First-principles data

Task: estimate the r2SCAN on r2SCAN+rVV10 geometries result for a surface In atom (bonded to 3 P, and to 2 F of the adsorbate; 2.4 Å below the adsorbate-free surface's top heavy atom) beside reacted ClF3 (split into Cl (on In and P), 2 × F (on In) and F (on P)) on clean (110)-oriented InP surface (adsorbate coverage of 0.68 per nm²) (remark: other products may be lower).
Answer: net Bader charge of the indium atom in the ground state 1.32 e and Bader charge of In with the core hole (hole charge included) 1.54 e